{"formula": "alpha-quartz SiO2", "case": "Cu interstitial adjacent to B replacing Si, charge +1, spin 1/2, about C1 symmetry, nucleus: O with 1 B at 1.54 Å, 1 Si at 1.66 Å and 1 Cu at 2.00 Å, 2.0 Å from the atom with the most spin", "xc": "r2SCAN on HSE06 geometries", "¹⁷O CQ [MHz]": 6.57, "net spin within the atom's Voronoi cell [electrons]": 0.084}
{"formula": "monoclinic HfO2", "sg": "P21/c, No. 14", "case": "missing O atom adjacent to La replacing Hf, charge 0, spin 1/2, on the O site with 3 Hf at a mean 2.08 Å, about C1 symmetry, nucleus: O with 4 Hf at 2.15 to 2.29 Å, 2.17 Å from the atom with the most spin", "xc": "r2SCAN on HSE06 geometries", "¹⁷O CQ [MHz]": 0.59, "net spin within the atom's Voronoi cell [electrons]": 0.085}